[r2SCAN-L] Al4SiO8 (C2/m), element: Si: average ²⁹Si isotropic magnetic shielding = 491 ppm, spread in silicon-29 nuclear shielding constants among sites = 0 ppm
[r2SCAN-L] GeSi2O6 (C2/c), element: Si: average ²⁹Si isotropic magnetic shielding = 419 ppm, spread in silicon-29 nuclear shielding constants among sites = 0 ppm